- HfZrO4 in Pc, No. 7, -1.6% biaxial strain parallel to (001): PBEsol V/N 10.8 Å³/atom
- Al4P3As in Pm, No. 6, (100) plane strained biaxially by +1.5%, remaining dimensions unchanged: GFN1-xTB (tight binding) energy relative to the unstrained structure 4.800 meV/atom, average in-plane stress (σ_xx + σ_yy)/2 (tensile > 0) 2.244 GPa
- 2H-CuInO2: PW91 computed energy gap 0.39 eV
- cubic BaTiO3 in Pm-3m, No. 221, starting from the Pm-3m structure: PBE+U relative energy vs. the P4mm polymorph 0.05 meV/atom
- gamma′-Fe4C: TPSS near-Fermi-level density of states (DOS, window half-width ≈ 0.2 eV) 1.103 states/eV per atom, spin polarisation in the vicinity of the Fermi level -62.34 %, largest single-site spin moment (m_max) 3.056 μB
- In2GaAlSb4 in P3m1, No. 156, -1.2% biaxial strain parallel to (0001): PBEsol energy relative to the unstrained structure 2.954 meV/atom, average in-plane stress (σ_xx + σ_yy)/2 (tensile > 0) -1.269 GPa
- Mn3Sn in P63/mmc, No. 194, spin-polarized, FM: LAK magnetic moment 2.96 Bohr magnetons per atom
- Mg4TeSe3 in R3m, No. 160: PBE a-axis lattice constant 4.326 Å, c lattice constant 42.48 Å, density ρ 3.340 g/cm^3, mean nearest-neighbour distance 2.618 Å, min. Se–1NN distance 2.595 Å, largest Se–ligand distance in the first coordination shell 2.627 Å